Calculated properties

formula	case	functional	ΔE vs. the undeformed cell [meV atom⁻¹]	mean in-plane 2D stress (positive = tensile) [N/m]
SnSb<sub>2</sub>Te<sub>4</sub>	2D form, biaxially strained in plane by +1.5%	PET-MAD-S 1.6 (machine-learned potential)	2.525	1.129